Computed values

Compound  System  Functional  Remark  Re contribution to the conduction band minimum [%]  CBM spin splitting (minority − majority) [eV]
β-Ga2O3 (C2/m) with Re on 8.33% of the Ga sites (3.2×10²¹ cm⁻³)  periodic array of neutral dopants, site beside 6 O, at the undoped r2SCAN lattice, no spin-orbit coupling  r2SCAN  not checked against measurements; dopant states pin the Fermi level, so the carrier count is an estimate  10  -0.033
2H-MoTe2 (P63/mmc) with Re on 12.5% of the Mo sites (1.6×10²¹ cm⁻³)  bulk layered crystal, periodic array of neutral dopants, at the undoped r2SCAN+rVV10 lattice, site symmetry mm2, no spin-orbit coupling  LAK on r2SCAN+rVV10 geometries  not checked against measurements; another form is close in energy, and other methods may prefer it  11  -0.002